Simulation summary

1. Ga2Al3Sb4As (No. 8), neutral antimony-site vacancy (site 2 of 4), 30-atom supercell, referenced to the pure elements: PBE E_form 3.26 eV
2. FeNiSi4 (No. 166): WC near-Fermi-level density of states (DOS, window half-width ≈ 0.2 eV) 0.429 states/eV per atom
3. Ni3Sn4 (001) (No. 12), slab thickness = 5.1 Å: r2SCAN near-Fermi-level density of states (DOS, window half-width ≈ 0.2 eV) 0.687 states/eV per atom
4. Fe2Mn (I4/mmm), (001) surface, 5.3 Å film: r2SCAN magnetic moment per atom 2.97 Bohr magnetons per atom
5. NbAsO5 (P4/nmm), Si substituting for As, 1 in 4: LDA (remark: doubtful: it includes the strain energy of another functional's geometry) substitution energy -3.64 eV
6. ScHfZr3AlN2 (P3m1): PBE (remark: doubtful: it includes the strain energy of another functional's geometry) enthalpy of mixing ΔH_mix from the P-6m2 end members ScHf4AlN2 and ScZr4AlN2 -2.333 meV atom⁻¹
7. O1-CoO2 (No. 164), freestanding sheet, N = 5 layers: PBE+D3(BJ) cleavage energy E_cl 0.34 J/m²
8. 1T-PtSe2 (P-3m1), sheet, 1 layer: optB88-vdW electron affinity χ 4.52 eV
9. In6Te5S (Cm): PBE+D3(BJ) volumetric mass density 6.349 g/cm³, mean nearest-neighbor separation 2.804 angstrom, unit-cell edge length a 12.20 angstrom, length of lattice vector b 4.365 angstrom, unit-cell parameter c 14.21 angstrom, interaxial angle β in the conventional cell 110.0 °
10. InGaSb2 (11-20) (No. 156), slab thickness = 4.5 Å: PBE computed min. direct gap 1.353 eV [expt.: bulk Ga0.5In0.5Sb (alloy, F-43m): band gap = 0.34 eV]
11. WMoSi4 (010) (No. 65), slab thickness = 11.7 Å: r2SCAN+SOC near-Fermi-level density of states (DOS, window half-width ≈ 0.2 eV) 0.289 states/eV per atom
12. ScS, (001)-oriented film, ca. 8 Å thick, outermost scandium exchanged for tin: PBE E_vac − E_F 3.50 eV